HSE06 on r2SCAN geometries run on SiC [P63mc], Frank partial of vacancy type, 4H polytype, Burgers vector 1/4[0001], line along ⟨11-20⟩, fault plane (0001), lowest core structure found, dipole array with cores 16 Å apart (remark: this method missed its lab check) finished: topmost filled level over both cores, measured from the top of the bulk valence band, at a bulk gap of 3.14 eV = 0.56 eV, lowest empty electronic level of the two cores, referenced to the bulk E_v (E_g,bulk = 3.14 eV) = 2.27 eV
dielectric-dependent r2SCAN hybrid on r2SCAN geometries run on boron phosphide (BP) [F-43m], 90° Shockley partial, Burgers vector 1/6⟨112⟩, line along ⟨110⟩, glide plane (111), core structure: glide set, with the single-period reconstruction, dipole array with cores 16 Å apart (remark: the same calculation in HSE06 missed its lab check; the cell has little or no gap, so it may not be converged; an electronic state is unsure) finished: topmost filled level over both cores, measured from the top of the bulk valence band, at a bulk gap of 2.0 eV = 0.06 eV, lowest empty electronic level of the two cores, referenced to the bulk E_v (E_g,bulk = 2.0 eV) = 0.28 eV
dielectric-dependent r2SCAN hybrid on r2SCAN geometries run on AlN [P63mc], perfect basal screw dislocation, Burgers vector 1/3⟨11-20⟩, line along ⟨11-20⟩, core structure: glide set, reconstructed with a double period, dipole array with cores 15 Å apart (remark: the same calculation in HSE06 missed its lab check) finished: highest occupied level relative to the bulk VBM (bulk band gap 6.64 eV) = 2.18 eV, lowest unoccupied level relative to the bulk VBM (bulk band gap 6.64 eV) = 6.09 eV
dielectric-dependent r2SCAN hybrid on r2SCAN geometries run on ZnS [F-43m], 90° Shockley partial, Burgers vector 1/6⟨112⟩, line along ⟨110⟩, glide plane (111), core structure: glide set, unreconstructed, dipole array with cores 18 Å apart (remark: the same calculation in HSE06 missed its lab check) finished: topmost filled level over both cores, measured from the top of the bulk valence band, at a bulk gap of 3.95 eV = 1.76 eV, lowest empty electronic level of the two cores, referenced to the bulk E_v (E_g,bulk = 3.95 eV) = 3.25 eV